Simulation summary

Within MS0, a substitutional Sr impurity at the Rb site (12-fold site) in cubic Rb3CrH6 [Fm-3m] (site fraction 1/12) (remark: doubtful) is found to have a net μ_spin per cell of 11 μ_B.

Within rVV10, a sheet of AgP2VS6 [P2/c] (1 layer) (remark: not the ground state) is found to have an electron affinity χ of 5.65 eV.

Within GGA-PBEsol, the (11-20) surface of K2AgAuTe2 [P-6m2] (9.4 Å film) is found to have an E_surf of 0.35 J/m².

Within LDA (VWN), a sheet of MgBrAt [C2/m] (1 layer) (remark: doubtful) is found to have a directionally averaged hole effective mass (harmonic mean) of 0.400 m_0.

the rhombohedral Ta3C2(11-20) surface [R-3m] (9.4 Å slab) was studied in GGA-PBEsol, where its average DOS within approximately ±0.2 eV of the Fermi level equals 0.590 states/eV per atom.

A substitutional P impurity at the Se site (site 4 of 4) in orthorhombic Ta2NbMoSe8 [Imm2] (site fraction 1/16) was studied in rVV10 (remark: doubtful: the cells may differ in a second way, such as a distortion that only some of them made, so their differences needn't come from the stated change), where its average DOS within approximately ±0.4 eV of the Fermi level equals 0.589 states/eV per atom.

Within rVV10, a neutral S vacancy (site 2 of 3) in ZrSnS3Te [P3m1] (24-atom cell) is found to have an average DOS within approximately ±0.4 eV of the Fermi level of 0.228 states/eV per atom.

the monoclinic SrCuMnTe3(0 0 1) surface [P21/m] (9.0 Å slab) was studied in r²SCAN+rVV10, where its average DOS within approximately ±0.2 eV of the Fermi level equals 0.462 states/eV per atom, its spin polarization near the Fermi level equals 81.06 % and its maximum atom-resolved spin moment equals 4.355 μ_B.

Within HSE, a substitutional In impurity at the Zn site in tetragonal LaPdZnGe2 [I-4m2] (site fraction 1/5) is found to have an average DOS within approximately ±0.4 eV of the Fermi level of 0.181 states/eV per atom.

A substitutional Al impurity at the In site (6-fold site) in brownmillerite Sr2In2O5 [Ima2] (site fraction 1/8) was studied in r²SCAN, where its substitution energy E_sub equals -3.35 eV.

Within r²SCAN, monoclinic ordered Pb2CdTe1.5Se1.5 [C2] is found to have a mass density of 7.615 g/cm³, a mean nearest-neighbour (NN) spacing of 2.931 Å, a unit-cell edge length a of 7.669 Å, a b lattice parameter of 13.27 Å, a c lattice constant of 7.648 Å and an angle between the a and c axes of the conventional cell of 110.3 degrees.

Within HSE, monoclinic ordered Cd0.5Hg0.5Se [C2/c] is found to have a calculated E_g of 1.60 eV.

Within GGA-PBEsol, the pyrite-type SiN2(1 1 0) surface (9.4 Å slab) is found to have an E_surf of 4.63 J/m².

the trigonal K2AgCoH6(11-20) surface [P-3m1] (8.4 Å slab) was studied in BLYP (remark: doubtful: it includes the strain energy of another functional's geometry), where its E_surf equals 0.26 J/m².

Within HSE, the cubic K2NaIrH6(1 1 0) surface [Fm-3m] (5.7 Å slab) is found to have a calculated smallest valence-to-conduction band gap at the same k-point of 3.204 eV.

A substitutional As impurity at the S site (site 2 of 4) in trigonal Mo3SnS4Se4 [P3m1] (site fraction 1/12) was studied in DFT-LDA, where its average DOS within approximately ±0.4 eV of the Fermi level equals 0.233 states/eV per atom.